First-principles data

formula; system; method; remark; La–O distance (attacked atom to leaving atom) [angstrom]; distance between the attacked La and the Cl of the molecule [angstrom]; Cl–H distance (Cl from the molecule, H the transferred atom) [angstrom]; d(O_leaving–H_transferred) [angstrom]
La2O3 glass; reaction La-O + HCl → La-Cl + H-O of one molecule with one La-O bond, product, typical 2.46 Å bond, attacked La [7 O], leaving O [4 La, 104°, 106° and 135° to the bond]; r2SCAN+rVV10; "a learned potential made the glass; other bonds change too; the molecule falls apart with no barrier; the attacked bond doesn't fully break"; 2.58; 3.29; 2.56; 0.97